Computed values

With BLYP, we obtain for CuZrP2 (100) in P4/nmm, no. 129 (7.1-Å-thick slab) a vacuum work function of 4.05 eV.
With DFT (PBEsol), we obtain for a substitutional B impurity at the C site in HfRu3C in Pm-3m, no. 221 (1 of 8 replaced) a ΔE_sub of -0.66 eV.
With DFT (PBEsol), we obtain for ScInGa2N4 (010) in C2/m, no. 12 (6.3-Å-thick slab) an electron affinity (EA) of 4.11 eV.
Calculations on Pt2Ni5Ga2 in C2/m, no. 12 with BLYP (remark: doubtful: it includes the strain energy of another functional's geometry) yield an enthalpy of formation of -0.16 eV atom⁻¹.
With r²SCAN+D3(BJ)-ATM, we obtain for a neutral Cu-on-W antisite in CaCuW2O8 in P-1 (36-atom cell) a M_tot per cell of 2 μ_B and a maximum local spin moment of 0.801 μ_B.
With r²SCAN+SOC, we obtain for a substitutional Ga impurity at the B site in Pt3B in P2221, no. 17 (1 of 8 replaced) (remark: doubtful: it includes the strain energy of another functional's geometry) a ΔE_sub of 0.83 eV.
With r2SCAN meta-GGA, we obtain for a neutral Sc vacancy in ScRhAu2 in P4/mmm (32-atom cell) an average outward relaxation of the first-neighbor shell around the defect of -0.036 Å and a displacement d_max of the most displaced host atom of 0.086 Å.
With SG4, we obtain for the (110) surface of TaRh4Al5 in P4/mmm (6.2 Å film) a density of states N(E) averaged over approximately EF ± 0.2 eV of 0.668 states/eV per atom.